Calculated properties

Q: What does RPBE give for Ga2Al2NAsP2 (space group Cm) (remark: doubtful: it includes the strain energy of another functional's geometry)?
A: The energy relative to the composition-weighted average of Ga<sub>2</sub>Al<sub>2</sub>NP<sub>3</sub> and Ga<sub>2</sub>Al<sub>2</sub>NAs<sub>3</sub> in their Cm forms is -8.582 meV per atom.